Computed values

[r2SCAN meta-GGA] ordered Ga0.75Al0.25P [P-43m, cubic], Re incorporated on the Al sublattice, chemically ordered alloy: nearest-neighbour distance dNN of Re (neighbour: P), charge +2 = 2.31 angstrom, off-centre displacement of the Re atom at charge +2 = 0.01 angstrom, nearest-neighbour distance dNN of Re (neighbour: P), charge +1 = 2.31 angstrom, off-centre displacement of the Re atom at charge +1 = 0.01 angstrom, nearest-neighbour distance dNN of Re (neighbour: P), charge 0 = 2.30 angstrom, off-centre displacement of the Re atom at charge 0 = 0.01 angstrom